Simulation summary

Ti4WIr3 (Im-3m); r2SCAN; average volume per atom 15 Å3/atom
γ-Nb4N3 (I4/mmm), (001) face; LDA; γ_surf 2.1 J/m2
beta-GaS (P63/mmc), interstitial N; the study of a defect (r2SCAN+rVV10, against HSE06's band edges); ΔHf of the defect at EF = E_VBM + Eg/2 in its most favorable growth limit 2.38 eV; midgap interstitial formation energy E_form relative to the elemental phase 1.35 eV
Ag2GeTeS2 (Cc); r2SCAN+rVV10; ΔEf -0.2 eV/atom
B16As8P7N (I-4), (114) surface; r2SCAN; γ_surf 1.6 J/m2
ZrMoO4 (I4_1/amd); r2SCAN+U; theoretical minimum vertical gap between the valence and conduction bands 3.18 eV; theoretical band gap with SOC 2.78 eV
Ti6GaGe (P-6m2), (20-21) face; r2SCAN; γ_surf 2.0 J/m2
CaPb16Zn3Ti4Nb8O48 (Cm), (010) face; r2SCAN (remark: perhaps lowered by a distortion); γ_surf 0.7 J/m2
FeCrTeO6 (P-42_1m), neutral tellurium vacancy, Te-rich; r2SCAN+U; energy of formation 9.4 eV
VMo7 (P4/mmm); r2SCAN; theoretical Eg 0.0 eV
NiIr3Si2 (P-4m2), helium interstitial; r2SCAN (remark: in a cell of 12 atoms); He binding energy (one added atom) -2.39 eV; ΔV on adding one He atom 3.6 Å³
Sc4BSe3 (R-3m); r2SCAN+rVV10; bulk modulus B0 85 GPa
Ti3GeO8 (Immm); HSE06; electron Fermi-surface complexity factor calculated with the HSE06 hybrid functional 1.7; smallest principal electron effective mass (HSE06) 0.65 m0; HSE06 electron effective mass along the heaviest direction 6.53 m0; smallest HSE06-calculated vertical energy difference between the electron band and the next band near the CB edge 0.48 eV; assured electron complexity factor (HSE06) 1.7; assured electron density-of-states effective mass (HSE06) 1.41 m0
Sr2GaMoO6 (I4/m); r2SCAN+U; crystallographic density Dx 5.99 g/cm³; energy relative to competing phases 17 meV atom⁻¹
LuY2O2Se2Br (I4mm); r2SCAN; average volume per atom 21 Å3/atom
Nd6OsTe2 (P-62m), (11-20) surface; r2SCAN; γ_surf 0.7 J/m2
Er3SbTe2 (Immm); r2SCAN; energy of hydrogen adsorption with the regularized-restored SCAN (r²SCAN) functional -0.032 eV; ΔE_CO* (r2SCAN) -0.93 eV; r2SCAN adsorption energy of H relative to that of CO 0.89 eV
ZrNbO4F (Cc); HSE06; theoretical minimum vertical gap between the valence and conduction bands 4.77 eV
Fe2NiB (Pnma), (001) face; r2SCAN; work function φ 4.8 eV
Zr3Cu4Si2 (P-62m), (20-21) face; r2SCAN; γ_surf 2.0 J/m2
β-Na2NpO4, neutral oxygen vacancy, O-rich; r2SCAN+U; energy of formation 3.6 eV
LuIn17Al6O36 (P1); r2SCAN; crystallographic density Dx 6.66 g/cm³; energy relative to competing phases 32 meV atom⁻¹; cohesive energy (E_coh) 5.07 eV/atom
TiB (Cmcm), (010) surface; r2SCAN+rVV10; work function φ 3.5 eV
CaSbF5 (Cmcm); r2SCAN+rVV10; ΔEf -3.3 eV/atom
Ti6CN (P-31c), (2-1-12) face; PBEsol; γ_surf 2.2 J/m2
Ge5SeS4 (C2/m); r2SCAN+rVV10; shear modulus 52 GPa; Young's modulus 123 GPa
Nd3IO7 (C222_1); r2SCAN (remark: 4f moments left out); magnetic moment 0.0 μB/atom
Lu6TaBi2 (P-62m); r2SCAN; magnetic moment 0.0 μB/atom
β1-NiZn (P4/mmm); r2SCAN; theoretical Eg 0.0 eV
Cd(SeH)Br (P6_3mc); HSE06; theoretical Eg 2.8 eV
cadmium thiogallate (CdGa2S4); HSE06; theoretical Eg 3.4 eV; vs lab value: band gap = 3.44 eV (298 K, direct; nature of gap disputed, absorption)
Ca8Bi5Te (I-4); r2SCAN+rVV10; bulk modulus B0 39 GPa